Calculated properties

ordered In0.125Ga0.375Al0.5N (P3m1, trigonal) (6 GPa) was studied in GLLB-SC, where its calculated band gap Eg equals 2.69 eV.

Within DFT (PBEsol), SrCaOsH6 (F-43m) is found to have a ΔHf of -0.63 eV atom⁻¹.

Within hybrid DFT (HSE06), ZnAg2GeSe2Te2 (C2, monoclinic) is found to have a calculated band gap Eg of 0.59 eV.

PbTe (P63/mmc, hexagonal) was studied in hybrid DFT (HSE06), where its calculated band gap Eg equals 0.42 eV. When PbTe (phase not stated) is measured, the band gap is 0.31 eV (300 K, at L point).

Within DFT (PBEsol), Al2Pt5U (I4/mmm, tetragonal) is found to have a ρ_calc of 16.62 g/cc, a mean NN distance of 2.665 Å, a lattice constant a of 4.054 Å, a c-axis lattice parameter of 15.40 Å and an average distance from the Pt site to its first coordination shell of 2.878 Å.

ordered BaGeAs0.5P1.5 (C2, monoclinic) (+0.8% [001] uniaxial strain) was studied in hybrid DFT (HSE06), where its lattice constant a equals 10.79 Å, its cell parameter along the b axis equals 7.198 Å, its c-axis lattice parameter equals 7.332 Å, its ρ_calc equals 4.603 g/cc, its mean NN distance equals 2.562 Å and its shortest P–neighbor distance in the first coordination shell equals 2.326 Å.

Co2RuMo (I4/mmm, tetragonal) (constrained to the TaRuCo2 lattice) was studied in WC, where its mean density of states in a window of roughly ±0.2 eV centred on EF equals 1.240 states/eV per atom, its mean magnitude of the group velocity on the Fermi surface equals 2.451 10⁵ m/s and its largest atomic spin magnetic moment equals 0.000 Bohr magnetons.

Within PET-OMat-S (machine-learned potential), HgSb2SeSCl2 (Cm, monoclinic) (+2% biaxial strain parallel to (100)) (remark: doubtful: it relaxed to a cell whose proportions differ from the given one's by over 8%) is found to have an energy relative to the unstrained structure of 1.904 meV/atom and a half-trace of the in-plane stress tensor (compression negative) of 0.466 GPa.

Within AK13, C18H8N4O2 (C2/m, monoclinic) (remark: doubtful) is found to have an orientationally averaged effective hole mass (harmonic average) of 3.293 m0.

InAlFe3Si3 (P-1, triclinic) was studied in DFT (PBEsol), where its average volume per atom equals 12.7 Å³/atom.

BaSbTe2F (P4/mmm, tetragonal) was studied in DFT (LDA), where its average volume per atom equals 29.8 Å³/atom.

Within rVV10, C3H6S (P21/c) (at 1.5 GPa) is found to have an average volume per atom of 8.8 Å³/atom.